Computed values

monoclinic hafnium dioxide [P2₁/c], carbon dopant on an oxygen site (C_{O}), ground-state configuration in each charge state by DD-r²SCAN (remark: the supercell may bias an open shell's anisotropy; not checked against measurements) => sensitivity of the defect formation energy to biaxial tensile strain in the (001) plane, charge state +1, electron chemical potential at the VBM -91 meV/%, linear coefficient of E_f(ε) for uniaxial stress in the [100] direction, ε > 0 in tension, charge state +1, εF at the VBM -14 meV/%
corundum (aluminium oxide), interstitial molybdenum (Moᵢ), ground-state configuration in each charge state by HSE06 (remark: the supercell may bias an open shell's anisotropy; not checked against measurements) => sensitivity of the defect formation energy to biaxial tensile strain in the (001) plane, charge state +2, electron chemical potential at the VBM -256 meV/%, linear coefficient of E_f(ε) for uniaxial stress in the [100] direction, ε > 0 in tension, charge state +2, εF at the VBM -90 meV/%
InGaZnO4 [P2/m], interstitial N, with its cations ordered, in its lowest form at each charge by DD-r²SCAN (remark: the supercell may bias an open shell's anisotropy; not checked against measurements) => dE_f/dε for biaxial strain in the (001) plane, tension positive, q = 0 -29 meV/%, strain coefficient of the formation energy for uniaxial stress along [100], tension positive, charge state q = 0 -31 meV/%
beta-Ga2O3 [C2/m], In on Ga's site next to a vacancy of Ga, in its lowest form at each charge by DD-r²SCAN (remark: the supercell may bias an open shell's anisotropy; not checked against measurements) => sensitivity of the defect formation energy to biaxial tensile strain in the (001) plane, charge state -2, electron chemical potential at the VBM -13 meV/%, linear coefficient of E_f(ε) for uniaxial stress in the [100] direction, ε > 0 in tension, charge state -2, εF at the VBM -95 meV/%
rutile germanium oxide [P4₂/mnm], silver dopant on a germanium site (Ag_{Ge}), ground-state configuration in each charge state by DD-r²SCAN (remark: the supercell may bias an open shell's anisotropy; not checked against measurements) => sensitivity of the defect formation energy to biaxial tensile strain in the (001) plane, charge state -1, electron chemical potential at the VBM -170 meV/%, linear coefficient of E_f(ε) for uniaxial stress in the [100] direction, ε > 0 in tension, charge state -1, εF at the VBM -45 meV/%
cubic yttrium(III) oxide [Ia3̄], copper dopant on an yttrium site (Cu_{Y}), ground-state configuration in each charge state by HSE06 (remark: the supercell may bias an open shell's anisotropy; not checked against measurements) => dE_f/dε for biaxial strain in the (001) plane, tension positive, q = 0 117 meV/%, minimum ∂E_form/∂ε over orientations, uniaxial tension along [110] with lateral relaxation, charge state 0 32 meV/%, dE_f/dε for uniaxial stress ∥ [110] (ε > 0 in tension, q = 0, max. over orientations) 62 meV/%
β-trisilicon tetranitride [P6₃/m], yttrium dopant on a silicon site (Y_{Si}), ground-state configuration in each charge state by DD-r²SCAN (remark: the supercell may bias an open shell's anisotropy; not checked against measurements) => dE_f/dε for biaxial strain in the (001) plane, tension positive, q = 0 -440 meV/%, minimum ∂E_form/∂ε over orientations, uniaxial tension along [100] with lateral relaxation, charge state 0 -215 meV/%, dE_f/dε for uniaxial stress ∥ [100] (ε > 0 in tension, q = 0, max. over orientations) -61 meV/%
bixbyite In2O3 [Ia-3], N on O's site next to N on O's site, in its lowest form at each charge by r²SCAN (remark: the supercell may bias an open shell's anisotropy; not checked against measurements) => lower bound over defect orientations of the formation energy change per unit tensile biaxial strain in the (001) plane, charge +3, Fermi level at VBM -185 meV/%, maximum dE_f/dε over defect orientations for biaxial tensile strain in the (001) plane, q = +3, EF at the VBM -101 meV/%, strain derivative of the defect formation energy for uniaxial stress along [110] (tensile strain positive), charge state +3, EF at the VBM, minimum over defect orientations -68 meV/%, formation energy change per unit tensile strain under [110] uniaxial stress, highest value over orientations, q = +3, EF at the valence band maximum -1 meV/%
cubic Sc2O3 [Ia-3], vacancy of O next to a vacancy of O, in its lowest form at each charge by HSE06 (remark: the supercell may bias an open shell's anisotropy; not checked against measurements) => lower bound over defect orientations of the formation energy change per unit tensile biaxial strain in the (001) plane, charge +1, Fermi level at VBM -14 meV/%, maximum dE_f/dε over defect orientations for biaxial tensile strain in the (001) plane, q = +1, EF at the VBM 1 meV/%, strain derivative of the defect formation energy for uniaxial stress along [110] (tensile strain positive), charge state +1, EF at the VBM, minimum over defect orientations -32 meV/%, formation energy change per unit tensile strain under [110] uniaxial stress, highest value over orientations, q = +1, EF at the valence band maximum 32 meV/%
quartz (silicon dioxide) [P3₂21], native oxygen interstitial (Oᵢ), ground-state configuration in each charge state by HSE06 (remark: the supercell may bias an open shell's anisotropy; not checked against measurements) => sensitivity of the defect formation energy to biaxial tensile strain in the (001) plane, charge state -1, electron chemical potential at the VBM -20 meV/%, strain derivative of the defect formation energy for uniaxial stress along [100] (tensile strain positive), charge state -1, EF at the VBM, minimum over defect orientations -37 meV/%, formation energy change per unit tensile strain under [100] uniaxial stress, highest value over orientations, q = -1, EF at the valence band maximum 12 meV/%
anatase titania, manganese dopant on a titanium site (Mn_{Ti}), ground-state configuration in each charge state by r²SCAN (remark: the supercell may bias an open shell's anisotropy; not checked against measurements) => sensitivity of the defect formation energy to biaxial tensile strain in the (001) plane, charge state -1, electron chemical potential at the VBM -122 meV/%, linear coefficient of E_f(ε) for uniaxial stress in the [100] direction, ε > 0 in tension, charge state -1, εF at the VBM -49 meV/%
monoclinic zirconium oxide, native zirconium interstitial (Zrᵢ), ground-state configuration in each charge state by HSE06 (remark: the supercell may bias an open shell's anisotropy; not checked against measurements) => sensitivity of the defect formation energy to biaxial tensile strain in the (001) plane, charge state +3, electron chemical potential at the VBM -185 meV/%, linear coefficient of E_f(ε) for uniaxial stress in the [100] direction, ε > 0 in tension, charge state +3, εF at the VBM -30 meV/%